{"formula": "NbTaLi2O6", "sg": "R-3", "xc": "PBE0@PBE", "theoretical minimum direct energy gap [eV]": 5.506}
{"formula": "Sn4Co6YLa", "sg": "P6/mmm", "xc": "PBE", "theoretical energy band gap [eV]": 0.00}
{"formula": "ZrMnO3", "sg": "R3c", "xc": "PBE+U", "formation enthalpy [eV/atom]": -3.12}
{"formula": "Cd2Zn3MgO6", "sg": "Cm", "case": "-1% isotropic strain within the (100) plane", "xc": "PBE", "volume [Å^3/atom]": 13.6}